Simulation summary

We ran HSE on Y₃Fe₃Sn in Cmcm (remark: doubtful: it includes the strain energy of another functional's geometry) and found that its heat of formation is 0.06 eV/atom.
When BaV₃O₈ in P2₁/m is calculated with GGA-PBEsol, the heat of formation is -2.64 eV/atom.
We ran GGA-PBEsol on CuB₂GeO₆ in R3̄ and found that its heat of formation is -1.81 eV/atom.
We ran SCAN+rVV10 on UAgSn in P6₃/mmc and found that its heat of formation is -0.01 eV/atom.
When Ta₂Nb₄As₃Bi₃ in Cm is calculated with PET-OMAD-S (machine-learned potential), the heat of formation is -0.16 eV/atom.
We ran PET-OMAD-S (machine-learned potential) on LuInSe₂ in R3m and found that its heat of formation is -1.12 eV/atom.
When Ni₂Sn₃ in P3̄m1 is calculated with MS1 (remark: doubtful: it includes the strain energy of another functional's geometry), the heat of formation is -0.10 eV/atom.
When RhTeBr in C2/m is calculated with r2SCAN+D3(BJ), the heat of formation is -0.63 eV/atom.
We ran GGA-PBEsol on In₆GaAs₆Sb in R3m (remark: doubtful: it includes the strain energy of another functional's geometry) and found that its heat of formation is -0.19 eV/atom.
When CeOF in P6₃/mmc is calculated with GGA-PBEsol, the heat of formation is -3.21 eV/atom.
We ran MS2 on KLiSe in P4/nmm (remark: doubtful: it includes the strain energy of another functional's geometry) and found that its heat of formation is -1.30 eV/atom.
When HfW3C2N2 in C2/m is calculated with MS-PBEl (remark: doubtful: it includes the strain energy of another functional's geometry), the heat of formation is -0.23 eV/atom.
When Zn₄Bi₂O in I4/mmm is calculated with r²SCAN, the heat of formation is -0.12 eV/atom.
When KTlI₂ in R3̄m is calculated with HSE, the heat of formation is -1.24 eV/atom.
When SrCo2Ga5 in Immm is calculated with r²SCAN, the heat of formation is -0.30 eV/atom.
We ran GGA-PBEsol on Au₂ZnGeS₂Se₂ in Fmm2 and found that its heat of formation is -0.19 eV/atom.